DFT results

| Crystal | Symmetry | System | Method | Remark | Result |
|---|---|---|---|---|---|
| Cu2TlInTe4 | C2 | - | HSE06 | doubtful: it includes the strain energy of another functional's geometry | enthalpy of mixing ΔH_mix from the I-42d end members CuInTe2 and CuTlTe2 0.655 meV/atom |
| CuH | P63mc | (11-20) surface, 5.7 Å film | PBEsol | - | calculated smallest valence-to-conduction band gap at the same k-point 1.492 eV |
| La3AuAl3Si2 | P31m | - | PBEsol | - | DOS within ~0.4 eV of EF 0.473 states/eV per atom |
| LaPt2Ga | P63/mmc | (11-20)-oriented surface, film thickness 10.9 Å | PBEsol | - | DOS within ~0.2 eV of EF 0.486 states/eV per atom |